Computed values

r2SCAN+rVV10 gives Tl₅AtCl₄ in C2/m, monoclinic a m*_DOS (electrons) of 0.66 mₑ, a N_c at 300 K of 1.3e+19 per cm³, an E_CB2 − E_CB1 of 1.17 eV, an effective mass (holes) of 0.59 mₑ, a valence-band density-of-states effective mass of 0.71 mₑ and an effective DOS N_v (T = 300 K) of 1.5e+19 per cm³.
r2SCAN+rVV10 predicts that C14H14Cl2N4O4 in P21/c has a m*_DOS (electrons) of 9.1 mₑ, a N_c at 300 K of 6.9e+20 per cm³, an E_CB2 − E_CB1 of 0.00 eV, an effective mass (holes) of 13 mₑ, a valence-band density-of-states effective mass of 13 mₑ and an effective DOS N_v (T = 300 K) of 1.2e+21 per cm³.
r2SCAN+rVV10 gives BiSbTeSe2 in R3m a m*_DOS (electrons) of 0.24 mₑ, a N_c at 300 K of 3e+18 per cm³, an E_CB2 − E_CB1 of 0.58 eV, an effective mass (holes) of 0.37 mₑ, a valence-band density-of-states effective mass of 0.46 mₑ and an effective DOS N_v (T = 300 K) of 7.9e+18 per cm³.
r2SCAN meta-GGA predicts that Ba₂P₆O₁₇ in P2₁, monoclinic has a m*_DOS (electrons) of 0.53 mₑ, a N_c at 300 K of 9.6e+18 per cm³, an E_CB2 − E_CB1 of 0.70 eV, an effective mass (holes) of 41 mₑ, a valence-band density-of-states effective mass of 15 mₑ and an effective DOS N_v (T = 300 K) of 1.5e+21 per cm³.
r2SCAN meta-GGA gives SrBePF in P4/nmm, tetragonal a m*_DOS (electrons) of 0.78 mₑ, a N_c at 300 K of 1.7e+19 per cm³, an E_CB2 − E_CB1 of 0.17 eV, an effective mass (holes) of 0.53 mₑ, a valence-band density-of-states effective mass of 3.2 mₑ and an effective DOS N_v (T = 300 K) of 1.5e+20 per cm³.
r2SCAN+rVV10 gives Cs₃LaAc₂S₆ in C2/m, monoclinic a m*_DOS (electrons) of 1.3 mₑ, a N_c at 300 K of 3.7e+19 per cm³, an E_CB2 − E_CB1 of 0.35 eV, an effective mass (holes) of 1.9 mₑ, a valence-band density-of-states effective mass of 6.5 mₑ and an effective DOS N_v (T = 300 K) of 4.2e+20 per cm³.
r2SCAN+U gives Sr₂V₃O₈ in C2/m, monoclinic a m*_DOS (electrons) of 1.8 mₑ, a N_c at 300 K of 6.1e+19 per cm³, an energy of the next same-spin conduction band above the lowest conduction band of 0.33 eV, an energy separation to the opposite-spin conduction band minimum of 0.68 eV, an effective mass (holes) of 8.1 mₑ and a valence-band density-of-states effective mass of 9.2 mₑ.
r2SCAN+U predicts that K₂Fe(CO₃)(PO₄) in P2₁/m, monoclinic has a m*_DOS (electrons) of 21 mₑ, a N_c at 300 K of 2.5e+21 per cm³, an energy of the next same-spin conduction band above the lowest conduction band of 0.03 eV, a valence-band density-of-states effective mass of 23 mₑ, an effective DOS N_v (T = 300 K) of 2.8e+21 per cm³ and an energy separation to the next valence band of the same spin of 0.00 eV.
r2SCAN meta-GGA predicts that trigonal K₃Na(SeO₄)₂ has a m*_DOS (electrons) of 0.57 mₑ, a N_c at 300 K of 1.1e+19 per cm³, an E_CB2 − E_CB1 of 1.14 eV, an effective mass (holes) of 7.7 mₑ, a valence-band density-of-states effective mass of 21 mₑ and an effective DOS N_v (T = 300 K) of 2.4e+21 per cm³.
r2SCAN+rVV10 gives C₉H₁₈Cl₄N₃O₂P₃ in P1̄, triclinic a m*_DOS (electrons) of 5.5 mₑ, a N_c at 300 K of 3.2e+20 per cm³, an E_CB2 − E_CB1 of 0.00 eV, an effective mass (holes) of 23 mₑ, a valence-band density-of-states effective mass of 13 mₑ and an effective DOS N_v (T = 300 K) of 1.2e+21 per cm³.
r2SCAN+U predicts that Rb₂LiVF₆ in Fm3̄m, cubic has a m*_DOS (electrons) of 11 mₑ, a N_c at 300 K of 9e+20 per cm³, an energy of the next same-spin conduction band above the lowest conduction band of 2.08 eV, an energy separation to the opposite-spin conduction band minimum of 1.24 eV, an effective mass (holes) of 22 mₑ and a valence-band density-of-states effective mass of 14 mₑ.
r2SCAN meta-GGA gives GdYV₂O₈ in I4̄m2, tetragonal a m*_DOS (electrons) of 0.79 mₑ, a N_c at 300 K of 1.8e+19 per cm³, an energy of the next same-spin conduction band above the lowest conduction band of 0.64 eV, an energy separation to the opposite-spin conduction band minimum of 0.06 eV, an effective mass (holes) of 4.6 mₑ and a valence-band density-of-states effective mass of 6.1 mₑ.
r2SCAN meta-GGA gives IrPSe in Pbca, orthorhombic a m*_DOS (electrons) of 1.9 mₑ, a N_c at 300 K of 6.3e+19 per cm³, an E_CB2 − E_CB1 of 0.00 eV, an effective mass (holes) of 0.64 mₑ, a valence-band density-of-states effective mass of 1.1 mₑ and an effective DOS N_v (T = 300 K) of 2.9e+19 per cm³.
r2SCAN+U predicts that Fr₂LiCeCl₆ in Fm3̄m, cubic has a m*_DOS (electrons) of 22 mₑ, a N_c at 300 K of 2.7e+21 per cm³, an energy of the next same-spin conduction band above the lowest conduction band of 0.00 eV, an energy separation to the opposite-spin conduction band minimum of 0.86 eV, a valence-band density-of-states effective mass of 25 mₑ and an effective DOS N_v (T = 300 K) of 3.1e+21 per cm³.
r2SCAN meta-GGA predicts that CaTaO₂N in P2₁/c, monoclinic has a m*_DOS (electrons) of 0.79 mₑ, a N_c at 300 K of 1.8e+19 per cm³, an E_CB2 − E_CB1 of 0.00 eV, an effective mass (holes) of 0.68 mₑ, a valence-band density-of-states effective mass of 1.5 mₑ and an effective DOS N_v (T = 300 K) of 4.6e+19 per cm³.
r2SCAN meta-GGA gives LuAcS₃ in Cmcm, orthorhombic a m*_DOS (electrons) of 0.51 mₑ, a N_c at 300 K of 9.1e+18 per cm³, an E_CB2 − E_CB1 of 0.78 eV, an effective mass (holes) of 0.63 mₑ, a valence-band density-of-states effective mass of 0.73 mₑ and an effective DOS N_v (T = 300 K) of 1.6e+19 per cm³.